r²SCAN gives ordered Ba0.5Ca0.5AuAl in P-3m1, #164 a small-sphere absorption in water over the 400–700 nm range of 39 μm²/μm³ and a small-sphere absorption in water over the 700–1350 nm range of 4.6 μm²/μm³. HSE06 predicts that FrNa2TaSe4 in I-42m, #121 has a calculated band gap Eg of 2.92 eV. r²SCAN predicts that Na2Er2B2TeO10 in P21/c, #14 has an effective electron mass at 4° to the ab-plane normal of 0.58 m_0, an effective mass of electrons along the crystallographic b axis of 0.67 m_0 and an electron effective mass at 4° from the a axis of 0.94 m_0. r2SCAN+rVV10 predicts that Sr7SnP6 in Ibam, #72 has a ΔE(VB1–VB2) of 0.00 eV.